Computed values

According to r2SCAN, CaNi$_2$Al$_2$ in P4/nmm has a compression modulus of 92 GPa. At the r2SCAN level, CaZnSbF in P4/nmm shows a compression modulus of 56 GPa.